{"compound": "LiFe6Ge4", "space_group": "R-3m", "method": "DFT-PBE", "E_form [eV per atom]": -0.2}
{"compound": "K3BF6", "space_group": "Fm-3m", "method": "r²SCAN+rVV10", "E_form [eV per atom]": -2.9}
{"compound": "GaTiF6", "space_group": "R-3", "method": "DFT-r2SCAN", "E_form [eV per atom]": -3.3}
{"compound": "LiAlSi", "space_group": "Pnma", "method": "LAK", "E_form [eV per atom]": -0.1}
{"compound": "UNiSb", "space_group": "F-43m", "method": "DFT-PBE", "E_form [eV per atom]": -0.3}
{"compound": "Ge2SeS3", "space_group": "C2", "method": "r²SCANh", "E_form [eV per atom]": -0.4}
{"compound": "LiVO2", "space_group": "P63/mmc", "method": "DFT-r2SCAN", "E_form [eV per atom]": -2.6}
{"compound": "Si2As2Te", "space_group": "Cc", "method": "DFT-r2SCAN", "E_form [eV per atom]": 0.0}
{"compound": "Pt2ThO4", "space_group": "I41/a", "method": "r²SCAN+rVV10", "E_form [eV per atom]": -2.0}
{"compound": "Zr3Te3SeS", "space_group": "R-3m", "method": "DFT-r2SCAN", "E_form [eV per atom]": -1.3}
{"compound": "LaRhP", "space_group": "P63/mmc", "method": "DFT-r2SCAN", "E_form [eV per atom]": -1.4}
{"compound": "NaAu2Al2", "space_group": "I4/mmm", "method": "DFT-r2SCAN", "E_form [eV per atom]": -0.3}
{"compound": "Ac2MgSiO6", "space_group": "Cmc21", "method": "DFT-r2SCAN", "E_form [eV per atom]": -3.4}
{"compound": "Sc2CuGa3", "space_group": "P3m1", "method": "DFT-r2SCAN", "E_form [eV per atom]": -0.6}
{"compound": "Zr3TiNi2", "space_group": "Fmm2", "method": "DFT-PBE", "E_form [eV per atom]": -0.3}
{"compound": "Cs5Rb3Ca4Cl16", "space_group": "Pmc21", "system": "no spin", "method": "r²SCAN+rVV10", "E_form [eV per atom]": -2.5}